Computed values

We ran r²SCAN+rVV10 on a free-standing (010) slab of monoclinic (P21/c) ZrO₂ with 6 cation layers (double-sided H₂O adsorption, 1 per side per 27 Å² cell) (remark: not checked against measurements; sensitive to the arrangement of H) and found that its mean cation Bader charge Q_B in cation layer 1 from the higher-vacuum-level side is 2.65 e, its mean cation Bader charge Q_B in cation layer 2 from the higher-vacuum-level side is 2.67 e, its mean cation Bader charge Q_B in cation layer 3 from the higher-vacuum-level side is 2.67 e, its mean cation Bader charge Q_B in cation layer 4 from the higher-vacuum-level side is 2.67 e, its mean cation Bader charge Q_B in cation layer 5 from the higher-vacuum-level side is 2.67 e and its mean cation Bader charge Q_B in cation layer 6 from the higher-vacuum-level side is 2.66 e.